Calculated properties

## initially clean Ag(100) after adsorption of 6.0 O atoms per nm², simulation cell with a 1.33 nm² cross-section parallel to the surface
rev-vdW-DF2//r²SCAN+rVV10 results
remark: r2SCAN+rVV10 missed its lab check on level shifts
electron work function: 5.29 eV
work function change relative to the unmodified surface: 0.76 eV

## hexagonal Re [P63/mmc], freestanding 0.74-nm-diameter nanowire oriented along the [0001] direction, 13 atoms per period
PBEsol on rescaled r²SCAN geometries results
remark: this method missed its lab check on elements' work functions
Φ: 4.43 eV

## hexagonal Ti [P63/mmc], freestanding 0.58-nm-diameter nanowire oriented along the [0001] direction, 7 atoms per period
RPBE on rescaled r²SCAN geometries results
remark: this method missed its lab check on elements' work functions; partly reconstructed from the ideal cut; counted from a Fermi level inside its gap
Φ: 3.12 eV

## tetragonal Os2Al3 [I4/mmm], free-standing (110) slab, 0.88 nm thick,, number of atomic layers N = 4
RPBE on rescaled r²SCAN geometries results
remark: this method missed its lab check on elements' work functions
Φ: 4.65 eV

## tetragonal Al3Hf [I4/mmm], freestanding 0.63-nm-diameter nanowire oriented along the [001] direction, D0₂₂ structure, 16 atoms per repeat, Al12Hf4
RPBE on rescaled r²SCAN geometries results
remark: this method missed its lab check on elements' work functions; partly reconstructed from the ideal cut
Φ: 3.98 eV

## F adsorbed on clean ZrN(100), coverage 9.5 nm⁻², simulation cell with a 0.84 nm² cross-section parallel to the surface
RPBE//r²SCAN+rVV10 results
remark: a rebuilt layer, which a real surface needn't reach; its electronic state is in doubt
electron work function: 5.21 eV
work function change relative to the unmodified surface: 3.08 eV

## orthorhombic PtSi [Pnma], freestanding 1.17-nm-diameter nanowire oriented along the [100] direction, 40-atom Pt20Si20 repeat unit
DFT-r2SCAN results
remark: this method missed its lab check on elements' work functions; partly reconstructed from the ideal cut
Φ: 4.73 eV

## CHC adlayer on Al-terminated D0_23 ZrAl3(110), 1.47 nm² of surface per periodic cell
rev-vdW-DF2 results
work function of the adsorbate-covered surface at 0.7 per nm²: 4.10 eV
Δq_Bader per adsorbate (mean, negative for electron gain) at 0.7 nm⁻²: -2.71 e
work function of the adsorbate-covered surface at 2.7 per nm²: 4.22 eV
Δq_Bader per adsorbate (mean, negative for electron gain) at 2.7 nm⁻²: -2.59 e
work function of the adsorbate-covered surface at 4.1 per nm²: 4.34 eV
Δq_Bader per adsorbate (mean, negative for electron gain) at 4.1 nm⁻²: -2.52 e

## initially bare Nb(110), after adsorbing 19.6 H per nm², 0.92 nm² cell
RPBE//r²SCAN+rVV10 results
remark: r2SCAN+rVV10 missed its lab check on level shifts
electron work function: 4.17 eV
work function change relative to the unmodified surface: -0.21 eV

## SiH overlayer on Ti5Si3(0001) with both Si and Ti exposed, 1.44 nm² of surface per periodic cell
rev-vdW-DF2 results
remark: the program warned about an electronic state
work function of the adsorbate-covered surface at 0.7 per nm²: 4.62 eV
Δq_Bader per adsorbate (mean, negative for electron gain) at 0.7 nm⁻²: -0.73 e
work function of the adsorbate-covered surface at 4.2 per nm²: 4.60 eV
work function of the adsorbate-covered surface at 13.9 per nm²: 4.43 eV
Δq_Bader per adsorbate (mean, negative for electron gain) at 13.9 nm⁻²: -0.20 e

## Pt2Si [I4/mmm], free-standing 1.32 nm thick (101) film, 12 atomic layers, both faces Pt-terminated and cut 0.82 Å above the next Si layer
PBEsol on rescaled r²SCAN geometries results
remark: this method missed its lab check on elements' work functions
Φ: 4.96 eV

## initially bare Pd(111), after adsorbing 22.9 F per nm², 0.79 nm² cell
r²SCAN+rVV10 results
remark: a rebuilt layer, which a real surface needn't reach; r2SCAN+rVV10's magnetism here may be an artefact; this method missed its lab check on level shifts
electron work function: 6.32 eV
work function change relative to the unmodified surface: 1.06 eV

## initially bare Rh(111), after adsorbing 8.0 I per nm², 0.75 nm² cell
r²SCAN+rVV10 results
remark: r2SCAN+rVV10's magnetism here may be an artefact; this method missed its lab check on level shifts
electron work function: 4.42 eV
work function change relative to the unmodified surface: -0.82 eV

## orthorhombic Cu3Al [Pmmn], freestanding 0.63-nm-diameter nanowire oriented along the [100] direction, a shorter than b, 11 atoms per repeat, as Al3Cu8
RPBE on rescaled r²SCAN geometries results
remark: this method missed its lab check on elements' work functions
Φ: 3.86 eV